{"formula": "CoCl2(10-14) with one added CoCl2 unit", "case": "added Co atom (originally bonded to 4 Cl) carrying 2 CH3CN, 1.49 nm² cell", "xc": "r2SCAN+rVV10", "Co Bader charge [e]": 1.30, "total Bader charge of the ligands [e]": 0.10, "Δz of the Co atom (positive outward) [Å]": 0.73, "shortest bond length between the Co atom and the surface [Å]": 2.35, "Nb(Co–surface), remaining": 3}